| crystal | symmetry | system | method | result | measured |
|---|---|---|---|---|---|
| half-Heusler NbRuSb | F-43m | temperature: 300 | Boltzmann equation in PET-MAD, on a structure that the potential relaxed and DFT didn't | relative coherence contribution to the lattice thermal conductivity at 300 K (BTE, machine-learned potential) 0.00 %; Γ_4ph/Γ_total of heat-carrying modes (300 K, BTE, ML potential) 5.0 %; mean free path above which phonons carry half of the heat at 300 K (Boltzmann transport, machine-learned potential) 53.3 nm; phonon thermal conductivity along a at 300 K from the BTE with MLIP force constants 17.11 W/m-K; lattice contribution to the thermal conductivity along b at 300 K (Boltzmann transport, ML interatomic potential) 17.11 W/m-K; c-axis κ_lat at 300 K from Boltzmann transport with a machine-learned force field 17.11 W/m-K | - |
| orthorhombic KN5 | Pnma | - | r2SCAN | density 1.97 g/cc; signed distance to the hull of all other phases (positive above) 125 meV atom⁻¹; cohesion energy 4.14 eV atom⁻¹ | KN5 (phase not stated): density 2.002 g/cm³ (single crystal, 150 K, X-ray diffraction) |
| α-Bi2O2(SeO3) | Aem2 | - | HSE06 | computed E_gap 4.1 eV | - |
| Hf9Mo4Co | P63/mmc | - | r2SCAN | volume 19 Å3/atom | - |